PBEsol run on RbPb2PBr2 in P-6m2, +2% biaxial strain in the (0001) plane, other dimensions held (remark: doubtful: the gap is so narrow that the bands may be crossed or inverted) finished: calculated band gap = 0.1 eV
PBE run on kyanite (Al₂SiO₅), +1% uniaxial deformation along [001] finished: calculated band gap = 5.3 eV [lab value: unstrained Al2SiO5 (kyanite, P-1): band gap = 9.4 eV (300 K, normal-incidence specular reflectance)]
HSE06@PBE run on ZrBr₄ in P2/c, (001) biaxial strain, ε = -1.5% finished: calculated band gap = 4.1 eV
PBE+D3 run on InGaAlAs3 in P3m1 (remark: doubtful: the gap is so narrow that the bands may be crossed or inverted) finished: calculated band gap = 0.1 eV